Calculated properties

r²SCAN+rVV10 gives (cyclopentadienyl)tris(dimethylamido)hafnium adsorbed on a full inhibitor layer of benzotriazole (bound by benzotriazole + OH* → C6H4N3* + H2O; 2.1 per nm²) on a-SiO$_2$ with a surface OH coverage of 4.1 per nm² (cell footprint 1.45 nm²) (remark: not checked against measurements; one patch of a glass that a learned potential made; the slab has a lower form) a molecular adsorption energy, E(surface + molecule) − E(surface) − E(molecule) of -0.98 eV.
ωB97M-V//ωB97X-D3(BJ) gives the reactant-side complex (gas-phase ligand exchange, Ni(CH$_2$CHCH$_2$)$_2$ + Al(CH$_3$)$_3$ → Ni(CH$_2$CHCH$_2$)(CH$_3$) + Al(CH$_2$CHCH$_2$)(CH$_3$)$_2$) (multiplicity: singlet) (remark: not checked against measurements) an enthalpy minus the summed enthalpies of the isolated reactants, all at 298 K of -25.9 kJ mol⁻¹.
r²SCAN+rVV10 predicts that F$_2$/graphene (freestanding) (coverage 0.77 × 10¹⁴ cm⁻², molecular state) (remark: at best metastable, as a reacted form is lower in r2SCAN+rVV10) has a Bader charge on the adsorbate (net, positive for electron loss) of -0.36 e and a change in surface work function due to the adsorbate of 1.41 eV.
ωB97M-V without VV10//ωB97X-D3(BJ) predicts that gaseous Ni(C2H4)(CO)3 (name: tricarbonyl(ethylene)nickel) has a μ of 1.63 D.
r²SCAN+rVV10 predicts that (2×1) Si(100) with H on every dimer atom, one each, plus 3.4 adsorbed HCl per nm² (simulation cell with a 1.18 nm² cross-section parallel to the surface) (remark: a rebuilt layer, which a real surface needn't reach) has a broken backbonds per supercell of 4.
r²SCAN-D4//ωB97X-D3(BJ) gives the gas-phase dissociative electron attachment e⁻ + SiF2(NiPr2) → SiF2 + NiPr2⁻ (remark: not checked against measurements) a reaction threshold energy from thermochemistry at 0 K of 1.46 eV.
r²SCAN+rVV10 predicts that a substrate-free ZrO$_2$ film 6 cation layers thick, cut parallel to the (110) plane of the tetragonal P42/nmc crystal (indexed with a = 3.6 Å, b = 3.6 Å, c = 5.2 Å, clean slab biaxially strained by +3%, symmetry fixed) (remark: not checked against measurements; keeps its phase only while its symmetry is held) has a mean cation Bader charge Q$_B$ in cation layer 1 from the surface, averaged over the upper and lower faces of 2.61 e, a mean cation Bader charge Q$_B$ in cation layer 2 from the surface, averaged over the upper and lower faces of 2.67 e and a mean cation Bader charge Q$_B$ in cation layer 3 from the surface, averaged over the upper and lower faces of 2.67 e.
PBEsol on HSE06 geometries gives carbon on the nitrogen site paired with an oxygen vacancy in sinoite (disilicon dinitride oxide) (charge 0, spin 1/2, about C1 symmetry, nucleus: Si with 1 O at 1.63 Å, 2 N at 1.72 to 1.73 Å and 1 C at 1.81 Å, 1.81 Å from the atom with the most spin) (remark: the isotropic part lacks core polarization) an isotropic part of the ²⁹Si hyperfine tensor of 28.8 MHz and a ²⁹Si dipolar hyperfine coupling T (A∥ = a$_{iso}$ + 2T) of -1.11 MHz.